We ran DFT-HSE06 on Ti4C2PSe(11-20) surface (P-6m2) (6.4 Å thick film) and found that its work function is 4.3 eV. We ran sX-LDA on IrPTe(010) surface (Pmn2_1) (19.6 Å thick film) and found that its theoretical band gap is 0.0 eV. When an isolated sheet of V2MgCl6 (C2/m) (2-layer-thick film) is calculated with DFT (LDA) (remark: not the ground state), the largest spin moment on one atom is 2.822 μB. We ran DFT-r2SCAN on IrMnMoSi(110) surface (F-43m) (8.4 Å thick film) (remark: doubtful) and found that its work function is 4.6 eV.